Simulation summary

At the DFT-PBEsol level, the (11-20) surface of MoNiCu in P-6m2 (8.2 Å film) shows a surface energy of 2.8 J/m2. At the vdW-DF2 level, the (001) CuPtBiS3 surface in P2_12_12_1 (12.5 Å slab) (remark: doubtful: it includes the strain energy of another functional's geometry) shows a surface energy of 0.3 J/m2. According to DFT-PBEsol, the (110) Sc4CoCu3 surface in P4/mmm (8.9 Å slab) has a surface energy of 1.4 J/m2. At the PET-OMat-S (machine-learned potential) level, the (11-20) surface of In4AlN2As3 in R3m (3.9 Å film) shows a surface energy of 0.3 J/m2. At the DFT-PBEsol level, the (100) surface of perovskite LuGaO3 in Pnma (11.0 Å film) shows a surface energy of 1.4 J/m2. According to optB88-vdW, the (110) KAuC2 surface in P4/mmm (9.0 Å slab) (remark: doubtful: it includes the strain energy of another functional's geometry) has a surface energy of 0.3 J/m2. At the HISS level, the (110) Hf2NbGa surface in P4/mmm (12.1 Å slab) (remark: doubtful: it includes the strain energy of another functional's geometry) shows a surface energy of 2.1 J/m2. At the hybrid DFT (HSE06) level, the (10-10) ScAgSn surface in P6_3mc (11.8 Å slab) (remark: doubtful: it includes the strain energy of another functional's geometry) shows a surface energy of 1.3 J/m2. According to LDA+SOC, the (110) TiRuFeAl surface in F-43m (4.2 Å slab) (remark: doubtful: it includes the strain energy of another functional's geometry) has a surface energy of 2.6 J/m2. According to DFT (r2SCAN), the (100) surface of RuB in Immm (7.2 Å film) has a surface energy of 2.7 J/m2. According to rev-vdW-DF2, the (100) ordered Ga0.6Al0.4Sb surface in C2 (9.7 Å slab) (remark: doubtful: it includes the strain energy of another functional's geometry) has a surface energy of 0.8 J/m2. According to hybrid DFT (HSE06), the (010) NbP2 surface in C2/m (4.9 Å slab) (remark: doubtful: it includes the strain energy of another functional's geometry) has a surface energy of 2.1 J/m2. According to DFT (r2SCAN), the (100) DyNi2P2 surface in I4/mmm (3.8 Å slab) (remark: doubtful: the cell isn't fully relaxed) has a surface energy of 1.5 J/m2. At the hybrid DFT (HSE06) level, the (100) Rh2In2Sn surface in P4/mbm (7.1 Å slab) (remark: doubtful: it includes the strain energy of another functional's geometry) shows a surface energy of 1.3 J/m2. According to rMS-RPBEl, the (010) BaMgSi surface in Pnma (7.1 Å slab) has a surface energy of 0.7 J/m2. According to PET-OMat-S (machine-learned potential), the (110) PdAgZnIn surface in F-43m (6.8 Å slab) has a surface energy of 0.7 J/m2.